orthorhombic GaAl3AsSb3 (Amm2), at 1 gigapascals
functional: PET-OMAD-S (machine-learned potential)
remark: without LO-TO splitting
highest phonon wavenumber at q = 0 (without LO–TO splitting): 353 1/cm

K2HfCl2I4 (C2/m), +1.2% uniaxial strain along [001]
functional: evGW@r2SCAN
calculated bandgap energy: 5.06 eV

Cr3Si-type Nb3Rh
functional: DFT (r2SCAN)
K0: 215 GPa

ZnTe, shear strain of +4.5% between the [001] and [110] directions
functional: PBEsol+U
total energy per atom referenced to zero strain: 5.624 meV per atom
shearing stress: 1.424 GPa

tetragonal MgFeNi2C (P4/mmm), uniaxial strain ∥ [100]: -1.5%
functional: DFT-LDA
DOS within ~0.2 eV of EF: 0.593 states/eV per atom
largest local spin magnetic moment μ_spin: 0.000 μ_B
spin polarization near the Fermi level: -27.48 %

tetragonal Hg2ZnSe2Te (I-4m2)
functional: r2SCAN+SOC
formation energy per atom: -0.41 eV/atom

MgCd7C4 (P-43m)
functional: DFT (PBEsol)
remark: doubtful: the cell and its end members may not have kept one structure
Mg2C–Cd2C mixing energy (Fm-3m endmembers as reference): -8.688 meV per atom

hexagonal LuInS2 (P63/mmc)
functional: MACE-MPA-0 (machine-learned potential)
K0: 38 GPa